{"formula": "orthorhombic Ga3In3NSb5", "sg": "Pmm2", "xc": "BEEF-vdW", "remark": "doubtful", "refractive index at 193 nm": 0.704}
{"formula": "orthorhombic Ba3GeAlSn2", "sg": "Imm2", "case": "under uniaxial strain of -1.5% in the [100] direction", "xc": "PBEsol", "volume [Å³ per atom]": 33.3}